According to r2SCAN meta-GGA, the point defect Bi_{Ge} in zinc blende GeSi (modeled as ordered, charge state q = +1) has a Bi off-site displacement Δr of 0.01 angstrom.